antimony tritelluride, recoiling Te atom, tetradymite structure, PKA bonded to 3 Sb, 140-atom supercell at 0 K, r2SCAN+rVV10 lattice constants, recoil direction [-1 0.34 0.66 -0.45], 100° off the nearest bond direction, impact parameter 1.7 Å to the Te atom 3.5 Å ahead | r²SCAN molecular dynamics (remark: not checked against measurements) | E_stored (relaxed defects, E_PKA = 17.2 eV): 2.71 eV | E_stored (relaxed defects, E_PKA = 22.6 eV): 2.28 eV | E_stored (relaxed defects, E_PKA = 24.8 eV): 4.33 eV
tungsten(IV) selenide, recoiling Se atom, 2H, PKA with 3 W neighbours, 150 atoms, T = 0 K, r2SCAN+rVV10 lattice, direction [-1 0.04 0.96 0.42], 4° from the closest bond vector, passing 0.2 Å from the W atom 2.5 Å ahead, one run with E_PKA = 35.7 eV | RPBE on r²SCAN geometries (remark: not checked against measurements) | stored energy of the relaxed damage: 9.01 eV
aluminum trifluoride, recoiling F atom, α-AlF3, 2 Al neighbours, 176-atom supercell at 0 K, PKA direction [0.86 0.14 -1 0.32], 29° from the closest bond direction, impact parameter 0.9 Å with the Al atom 1.6 Å ahead | r²SCAN molecular dynamics (remark: not checked against measurements) | E_stored (relaxed defects, E_PKA = 29.7 eV): 5.49 eV
aluminium antimonide in F-43m, recoiling Sb atom, PKA bonded to 4 Al, 144-atom supercell, T = 0 K, recoil about 3° off [100] and 52° from the direction to a bonded neighbor, impact parameter 2.0 Å with the Al atom 4.7 Å ahead, single trajectory at a PKA energy of 13.1 eV | HSE06 on r²SCAN geometries (remark: not checked against measurements) | stored energy of the relaxed damage: 7.48 eV
disilicon dinitride oxide, recoiling N atom, sinoite-type, a > b > c, coordinated by 3 Si, 200-atom cell, T = 0 K, initial velocity along [0.71 -0.33 1], 32° from a bond vector toward a neighbor, aimed to miss the Si atom 1.4 Å ahead by 0.9 Å, one run at a recoil energy of 29.7 eV | PBEsol on r²SCAN geometries (remark: not checked against measurements) | stored energy of the relaxed damage: 9.13 eV
indium gallium zinc oxide, recoiling O atom, layered structure with Ga/Zn ordering, lattice parameters b < a < c, bonded to 1 Ga and 3 In, 182-atom cell, 0 K, knock-on direction roughly 3° off [010], 43° away from the nearest bond direction, path passing 0.2 Å from the O atom 3.3 Å ahead | r²SCAN molecular dynamics (remark: not checked against measurements; may depend on the k-points and the cell's size) | E_stored (relaxed defects, E_PKA = 15.7 eV): 6.01 eV | E_stored (relaxed defects, E_PKA = 17.2 eV): 6.27 eV
InGaAs2, recoiling Ga atom, CuAu-type ordered zincblende, As_4 first-neighbour shell, 144 atoms, T = 0 K, direction about 3° from [100] and 51° to the closest bond, passing 1.9 Å from the As atom 4.5 Å ahead, one MD run with a 17.2 eV recoil | RPBE on r²SCAN geometries (remark: not checked against measurements) | stored energy of the relaxed damage: 4.06 eV
molybdenum(IV) sulfide, recoiling Mo atom, 2H stacking, PKA with 6 bonded S, 150-atom cell, 0 K, lattice from r2SCAN+rVV10, launched along [-1 0.73 0.27 -0.02] (55° from a bonded neighbour), path 0.8 Å from the Mo atom 3.1 Å in front, one trajectory with 42.8 eV recoil energy | PBEsol on r²SCAN geometries (remark: not checked against measurements; run without spin, though a magnetic state lies lower) | stored energy of the relaxed damage: 8.89 eV
AlAs in F-43m, recoiling Al atom, bonded to 4 As, 144-atom cell at 0 K, kicked along [0.34 0.92 -1], 49° from pointing at a bonded neighbour, on a line that passes 1.0 Å from the Al atom 3.9 Å ahead, one trajectory after a recoil of 9.95 eV | r2SCAN (remark: not checked against measurements) | stored energy of the relaxed damage: 5.43 eV